Simulation summary

barium tetratitanate (BaTi4O9) (space group Pmmn, #59) by r²SCAN => formation energy -3.37 eV/atom
Ga1.917Gd0.083O3 (space group C2/m, #12), random mixed crystal by r²SCAN => formation energy -2.14 eV/atom
Ga0.938Fe0.062As (space group F-43m, #216), random mixed crystal by r²SCAN => formation energy -0.41 eV/atom
LaLu0.75Rh0.25O3 (space group Pnma), random alloy by r²SCAN => formation energy -3.42 eV/atom
GdV0.375Ga0.625O3 (space group Pnma, #62), random mixed crystal by r2SCAN+U => formation energy -3.10 eV/atom
Cu2Zn0.75Fe0.25SnS4 (space group I-42m, #121), random mixed crystal by r²SCAN => formation energy -0.55 eV/atom
Ge0.75Cd0.25Se (space group Pnma, #62), random mixed crystal by r2SCAN+rVV10 (remark: The cell didn't keep the structure that is given, since its atoms moved up to 2.6 Å from their sites and it was strained by 11%, so its values are those of a distorted form) => formation energy -0.27 eV/atom
Cl1 Re3 Se4 (space group P-1, #2) by r2SCAN+rVV10 => formation energy -0.57 eV/atom
Co21GaTiB6 (space group Fm-3m, #225), random mixed crystal by r²SCAN => formation energy -0.17 eV/atom
Sr4Ir0.75Pd0.25O6 (space group R-3c), random alloy by r²SCAN => formation energy -2.49 eV/atom
Cu2 Ge1 S2 Se1 (space group Imm2, #44) by r²SCAN => formation energy -0.38 eV/atom
Ta0.75Y0.25B2 (space group P6/mmm, #191), random mixed crystal by r²SCAN => formation energy -0.70 eV/atom